First-principles data

According to HSE03, the (001) surface of Cr2TeO6 in P42/mnm (13.7 Å film) (remark: doubtful: the cell's symmetry or starting geometry may have kept it from a lower structure) has a computed band gap of 2.4 eV.
At the PBEsol+D3(BJ) level, Sn3S4Se2 in No. 12 shows a computed band gap of 0.8 eV.